{"formula": "TiSi", "sg": "P6₃/mmc", "xc": "MS2", "remark": "doubtful: it includes the strain energy of another functional's geometry", "formation energy per atom [eV atom⁻¹]": -0.45, "observed": "TiSi (Pnma): formation enthalpy -159 kJ/mol"}
{"formula": "Zn₄Se₂STe", "sg": "Pm", "xc": "r2SCAN", "remark": "doubtful: it includes the strain energy of another functional's geometry", "formation energy per atom [eV atom⁻¹]": -0.59}
{"formula": "TiPd2In", "sg": "P4/mmm", "xc": "r2SCAN+D3(BJ)-ATM", "formation energy per atom [eV atom⁻¹]": -0.61}
{"formula": "CdSn", "sg": "Pm-3m", "xc": "r2SCAN", "formation energy per atom [eV atom⁻¹]": 0.21}
{"formula": "CaZrSiGeO₇", "sg": "P1", "xc": "r2SCAN+D3(BJ)-ATM", "remark": "doubtful: it includes the strain energy of another functional's geometry", "formation energy per atom [eV atom⁻¹]": -3.04}
{"formula": "NbRhSi", "sg": "F-43m", "xc": "r2SCAN", "formation energy per atom [eV atom⁻¹]": -0.74}
{"formula": "SbSI", "sg": "C2/m", "xc": "LDA", "formation energy per atom [eV atom⁻¹]": -0.55, "observed": "SbSI (phase not stated): formation enthalpy -25.4 kcal/mol (vapour pressure measurement)"}
{"formula": "Fe₃CoSn₈", "sg": "P422", "xc": "BEEF-vdW", "formation energy per atom [eV atom⁻¹]": 0.06}
{"formula": "K₂PdO₂", "sg": "Cmc2₁", "xc": "SevenNet-0 (machine-learned potential)", "formation energy per atom [eV atom⁻¹]": -1.04}
{"formula": "BaPdAsO₆", "sg": "P312", "xc": "SevenNet-0 (machine-learned potential)", "formation energy per atom [eV atom⁻¹]": -1.35}
{"formula": "CoCuAl₂", "sg": "Cmme", "xc": "MS0", "formation energy per atom [eV atom⁻¹]": -0.43}
{"formula": "In₄SnGe₃Bi₄", "sg": "Cm", "xc": "PBEsol", "formation energy per atom [eV atom⁻¹]": 0.12}
{"formula": "Mg₂Cd₃O₅", "sg": "I4/mmm", "xc": "PBEsol", "formation energy per atom [eV atom⁻¹]": -1.67}
{"formula": "AlNbO₄", "sg": "P2₁/c", "xc": "SevenNet-0 (machine-learned potential)", "formation energy per atom [eV atom⁻¹]": -2.71}
{"formula": "BaCuAgSnGe", "sg": "Imm2", "xc": "HSE06", "formation energy per atom [eV atom⁻¹]": -0.34}
{"formula": "HfZrS₃Se", "sg": "Cm", "xc": "rVV10", "formation energy per atom [eV atom⁻¹]": -1.60}